First-principles data

Q: What does r2SCAN give for substitutional Fe on the Rh site (4-fold site) in La2Rh3PtP4 in C222 (substitution level 1/9)?
A: The average DOS within approximately ±0.4 eV of the Fermi level is 0.414 states/eV per atom, the spin polarization near the Fermi level is -3.33 %, the cell spin magnetic moment is 3.42 μB and the maximum local spin moment is 2.465 μB.